Calculated properties

## lithium bismuth chromium oxide (LiBiCr$_{4}$O$_{8}$) (I-4m2, no. 119), under uniaxial strain of +1.2% in the [100] direction
DFT-PBEsol results
cell parameter along the c axis: 8.296 Å
crystallographic density D$_{x}$: 5.904 g/cm³
mean NN distance: 2.005 Å
distance from bismuth to the closest atom in its first coordination shell: 2.163 Å
maximum first-shell Bi–neighbour separation r$_{max}$: 2.170 Å
mean strain normal to the load axis: -0.510 %

## MoNbSe$_{3}$S (P3m1, no. 156)
rev-vdW-DF2 results
compression modulus: 50 GPa

## Ga3TeSeS, 2D form, under an in-plane biaxial strain of +1.5%
DFT-PBE results
electron affinity: 3.90 eV

## lithium bismuth tin oxide (LiBiSn$_{2}$O$_{6}$) (R3, no. 146)
AM05 results
calculated VBM–CBM gap: 1.99 eV